compound & space group & system & functional & remark & result \\
\hline
Ca$_2$SiO$_4$ & P2$_1$/m, No. 11 & - & TASK & - & calculated smallest valence-to-conduction band gap at the same k-point 6.803 eV \\
Zn$_3$In$_2$O$_6$ & R3m, No. 160 & (0001)-plane biaxial strain: +1.5% & HSE & - & lowest Γ-point phonon frequency excluding acoustic modes (imaginary reported as negative) 57.51 cm^-1 \\
SnHfO$_3$ & P2$_1$/m, No. 11 & keeping the PbHfO$_3$ lattice & DFT-LDA & - & calculated smallest valence-to-conduction band gap at the same k-point 2.427 eV \\
CuInSn & F$\bar{4}$3m, No. 216 & - & r²SCAN & - & length of lattice vector a 6.351 Å; crystal density 7.702 g/cm3; ⟨d$_{NN}$⟩ 2.750 Å; minimum pair distance r$_{min}$ around Sn sites 2.750 Å \\
Y$_2$CuAu & Fm$\bar{3}$m, No. 225 & - & HSE & without LO-TO splitting & highest-frequency Γ mode without LO–TO splitting 165 cm^-1 \\
brownmillerite Sr$_2$In$_2$O$_5$ & - & uniaxial ε_[001] = +2%, ε$_⊥$ = 0 & r²SCAN & - & ⟨d$_{NN}$⟩ 2.174 Å; shortest bond length from In to its first coordination sphere 2.032 Å; maximum first-shell bond length around indium 2.264 Å \\
CoBiSe & Pmn2$_1$, No. 31 & - & HSE & - & ΔH$_f$ -0.15 eV/atom \\
Fe$_2$CuAl$_3$ & P4/mmm, No. 123 & -0.75% axial strain in the [110] direction & WC & - & magnetic moment 0.03 μB per atom \\
WCu2 & P6/mmm & - & GGA-PBEsol & doubtful: two programs disagree under PBEsol & lowest Γ-point phonon frequency excluding acoustic modes (imaginary reported as negative) 48.47 cm^-1 \\
BaLu$_2$O$_4$ & Cmcm, No. 63 & - & r2SCAN+rVV10 & - & ΔH$_f$ -3.61 eV/atom \\
Ir$_5$Pt$_3$ & P4/mmm, No. 123 & - & SevenNet-l3i5 (machine-learned potential) & - & Hill shear modulus 83.45 GPa; polycrystalline Young's modulus (Hill) 229.2 GPa; elastic stiffness constant C$_{11}$ 425.5 GPa; elastic stiffness constant C$_{12}$ 209.3 GPa; elastic stiffness constant C$_{13}$ 262.0 GPa; elastic stiffness constant C$_{33}$ 391.1 GPa \\
ordered Rb$_{0.5}$Cs$_{0.25}$K$_{0.25}$AgS & C2/m, No. 12 & (100)-plane biaxial strain: +1% & r²SCAN & - & calculated band gap 0.80 eV \\
Cs$_2$CaCd$_2$S$_4$ & C2/m, No. 12 & -2.4% axial strain in the [100] direction & GGA-PBEsol & - & lowest Γ-point phonon frequency excluding acoustic modes (imaginary reported as negative) 41.96 cm^-1; one-third of the trace of the high-frequency dielectric tensor 4.885; directionally averaged long-wavelength refractive index 2.210 \\
TaPt$_2$ & Cmcm, No. 63 & - & HSE12s & doubtful: it includes the strain energy of another functional's geometry & energy relative to the I4/mmm phase -1.50 meV/atom \\
WAu$_2$Ag & P4/mmm, No. 123 & - & r²SCAN & - & ΔH$_f$ 0.24 eV/atom \\
Nb$_2$CuGe & P4/mmm, No. 123 & - & N12 & - & lowest Γ-point phonon frequency excluding acoustic modes (imaginary reported as negative) 122.2 cm^-1 \\
ordered AgGaS$_{1.5}$Se$_{0.5}$ & R3m, No. 160 & - & rVV10 & - & density of states N(E) averaged over approximately E$_F$ ± 0.2 eV 0.431 states/eV per atom \\
AlInSSe$_2$ & Cc, No. 9 & - & PET-OMat-S (machine-learned potential) & - & incompressibility 22 GPa \\
ordered ZnS$_{0.5}$Se$_{0.5}$ & P$\bar{4}$m2, No. 115 & at 4.5 GPa & Stillinger-Weber (force field) & - & lowest Γ-point phonon frequency excluding acoustic modes (imaginary reported as negative) 83.79 cm^-1 \\
antiperovskite Sc$_3$TlC & - & - & GGA-PBEsol & - & Hill shear modulus 87.62 GPa; polycrystalline Young's modulus (Hill) 205.9 GPa; elastic stiffness constant C$_{11}$ 232.1 GPa; elastic stiffness constant C$_{12}$ 42.42 GPa; elastic stiffness constant C$_{44}$ 83.10 GPa; VRH Poisson's ratio 0.175 \\
AlGa$_3$TiO$_8$ & Cm, No. 8 & - & HSE & - & highest Γ-point phonon frequency of the simulation cell 828.1 cm^-1; E$_{mix}$ (ref. Ga$_4$TiO$_8$ and Al$_4$TiO$_8$, both C2/m) 0.565 meV/atom \\
ZrV$_3$C$_4$ & Pm$\bar{3}$m, No. 221 & - & PET-OMAD-S (machine-learned potential) & - & longitudinal acoustic velocity (polycrystalline average) 8.974 km/s; transverse sound velocity v$_t$ of the polycrystalline aggregate 5.227 km/s; elastic Debye temperature θ$_D$ 807.2 K \\
CsNa$_2$As & R$\bar{3}$m, No. 166 & - & HSE & - & atomic volume 34.6 Å3/atom \\
ordered Na$_{0.75}$Li$_{0.25}$HSe & P1, No. 1 & - & r²SCAN & - & lowest Γ-point phonon frequency excluding acoustic modes (imaginary reported as negative) 43.16 cm^-1; one-third of the trace of the high-frequency dielectric tensor 2.853; directionally averaged long-wavelength refractive index 1.689 \\
Mn2CoPt9 & P-3m1 & - & optB88-vdW & not the ground state & magnetic moment 0.94 μB per atom \\
ordered Si$_{0.5}$Ge$_{0.5}$ & Fmmm, No. 69 & - & Tersoff (force field) & doubtful: it relaxed to a cell whose proportions differ from the given one's by over 8% & atomic volume 22.6 Å3/atom \\
LaRuIrB$_2$ & I$\bar{4}$m2, No. 119 & - & r²SCAN & - & ΔH$_f$ -0.69 eV/atom \\
KBaSeBr & P4/mmm, No. 123 & - & PET-OMAD-S (machine-learned potential) & without LO-TO splitting & highest-frequency Γ mode without LO–TO splitting 121 cm^-1 \\
cubic perovskite CsMgCl$_3$ & - & - & r²SCAN & without LO-TO splitting & highest-frequency Γ mode without LO–TO splitting 233 cm^-1 \\
ordered BeZn$_{0.5}$Cd$_{0.5}$S$_2$ & Pm, No. 6 & - & optPBE-vdW & - & calculated smallest valence-to-conduction band gap at the same k-point 2.389 eV \\
LaYSe$_3$ & Fdd2, No. 43 & - & r²SCAN & - & atomic volume 32.1 Å3/atom \\
ScTiN & P3m1, No. 156 & - & HSE & without LO-TO splitting & highest-frequency Γ mode without LO–TO splitting 540 cm^-1 \\